Ni3S2 (R32) was studied in PBE, where its crystallographic density D_x equals 5.91 g/cm^3, its formation energy ΔE_cp relative to the most competing phases equals -56 meV per atom, its atomization energy per atom equals 4.45 eV per atom and its total DOS at the Fermi energy equals 0.42 per eV per atom. In experiments on it, the density is 5.82 g/cm³ (heazlewoodite) and the cohesive energy is 4.3 eV per atom.